{"formula": "LiMnPO5", "sg": "R32", "xc": "r2SCAN+U", "formation energy per atom [eV atom⁻¹]": -2.2}